First-principles data

| formula | space group | theory | heat of formation [eV atom⁻¹] |
|---|---|---|---|
| PaS | Fm-3m, No. 225 | r²SCAN | -1.73 |
| KBaHfTaO6 | P4/nmm, No. 129 | r²SCAN | -3.27 |
| SiTeSe | P21/c, No. 14 | optB86b-vdW | -0.18 |
| Te2Se | P21/c, No. 14 | r²SCAN | 0.01 |
| InTaWAsSe2 | P3m1 | r2SCAN+rVV10 | -0.47 |
| Ag3SnGe3SiP6 | I222, No. 23 | r2SCAN+rVV10 | -0.06 |
| TlAl2As3 | Cmc21 | r2SCAN+rVV10 | -0.37 |
| Mg7Ti9N16 | R-3m, No. 166 | r²SCAN | -1.62 |
| Cs2AgAlSb2 | Ibam, No. 72 | r2SCAN+rVV10 | -0.46 |
| Cs2LuGaO4 | P63mc, No. 186 | r2SCANh | -2.43 |
| CoRu3 | P-6m2 | r²SCAN | 0.11 |
| MgSnN2 | R-3m, No. 166 | r2SCAN+rVV10 | -0.52 |